LAK with a full core hole on r2SCAN geometries run on amorphous InGaZnO4, O atom (of those within 4 Å) whose 1s level changes most at an O vacancy (charge 0) (remark: such values missed their lab check; a learned potential made the glass; some sites may ionize in a larger cell; some sites include a lasting rearrangement of the glass) finished: onset of the O K-edge absorption (where the cross-section reaches 0.25 Mb, with 1 eV broadening, calibrated to ZnO's measured peak, mean over the 5 sites where it's bonded to 1 In, 1 Ga and 2 Zn) = 531.98 eV, onset of the O K-edge absorption (where the cross-section reaches 0.25 Mb, with 1 eV broadening, calibrated to ZnO's measured peak, mean over the 4 sites where it's bonded to 1 In and 3 Zn) = 531.57 eV, centroid of the O K-edge absorption (over 528 to 548 eV, with 1 eV broadening, calibrated to ZnO's measured peak, mean over 64 sites) = 538.48 eV, centroid of the O K-edge absorption (over 528 to 548 eV, with 1 eV broadening, calibrated to ZnO's measured peak, lowest of 64 sites) = 537.88 eV, centroid of the O K-edge absorption (over 528 to 548 eV, with 1 eV broadening, calibrated to ZnO's measured peak, highest of 64 sites) = 538.84 eV, scatter (1σ) of the centroid of the O K-edge absorption (over 64 sites) = 0.21 eV
r2SCAN with a full core hole run on a-InGaZnO (In:Ga:Zn = 1:3:2), O atom (neighbours Ga at 1.87 Å (which has 4 O), Ga at 1.91 Å (4 O), Zn at 2.04 Å (4 O)), undefected host, quenched structure no. 2, broadening width 1 eV, energies corrected to reproduce the experimental peak in ZnO (remark: such values missed their lab check; a learned potential made the glass) finished: onset of the O K-edge absorption (where the cross-section reaches 0.25 Mb) = 532.62 eV, centroid of the O K-edge absorption (over 528 to 548 eV) = 538.36 eV, peak energy of the O K-edge absorption (1st of 3 peaks) = 534.8 eV, peak energy of the O K-edge absorption (2nd of 3 peaks) = 538.0 eV, peak energy of the O K-edge absorption (3rd of 3 peaks) = 543.6 eV